| Crystal | Case | Theory | Remark | Result |
|---|---|---|---|---|
| V_O + H near the interface of a-HfO2 on a-Al2O3 | a-HfO2 side of interface 1, d = 1.9 Å | DFT-HSE06 | one site in one model; the passivant doesn't stay bonded at the defect; a nearby site is lower; a lower state of another sort isn't counted; includes a wider rearrangement of the stack; this method missed its lab check | thermodynamic transition level ε(+3/+1) relative to the valence band maximum of amorphous HfO2 2.86 eV |
| an O vacancy with added N near the interface of amorphous HfO2 on amorphous SiO2 | 5.5 Å into the amorphous HfO2 from interface 1 | HISS | one site in one model; the same calculation in HSE06 missed its lab check | thermodynamic transition level ε(0/-1) relative to the valence band maximum of amorphous HfO2 3.08 eV |
| oxygen interstitial close to the amorphous HfO2/amorphous In3GaZn2O8 interface | amorphous In3GaZn2O8 side of interface 2, depth 4.3 Å, bound to 2 In and 2 Zn in the +2 charge state, 3 In and 1 Zn in the -2 state | DFT-HSE06 | one site in one model; a metastable level; the glass itself may hold the carrier; includes a wider rearrangement of the stack; not converged with the cell's size; this method missed its lab check | thermodynamic transition level ε(-1/-2) relative to the valence band maximum of amorphous HfO2 1.01 eV; depth of the (-1/-2) defect level below the conduction band edge of amorphous HfO2 4.54 eV |
| O-vacancy defect near the interface between HfO2 and Ge(001) | 1.1 Å into the amorphous HfO2 from interface 2, the lower (001) face of Ge against HfO2, at a site bonded to 1 Ge + 1 Hf | DFT-HSE06 | one site in one model; one charge is only metastable; includes a wider rearrangement of the stack; a nearby site is lower; a lower state of another sort isn't counted; not converged with the cell's size; this method missed its lab check | thermodynamic transition level ε(0/-2) relative to the valence band maximum of amorphous HfO2 3.43 eV; depth of the (0/-2) defect level below the conduction band edge of amorphous HfO2 2.13 eV |
| N on O's site near the interface of amorphous HfO2 on amorphous InGaZn4O7 | 1.7 Å into the amorphous HfO2 from interface 2, at a site bonded to 3 Hf | DFT-HSE06 | one site in one model; a metastable level; includes a wider rearrangement of the stack; not converged with the cell's size; its depth differs with its charge; this method missed its lab check | thermodynamic transition level ε(+2/+1) relative to the valence band maximum of amorphous HfO2 1.65 eV; depth of the (+2/+1) defect level below the conduction band edge of amorphous HfO2 3.90 eV |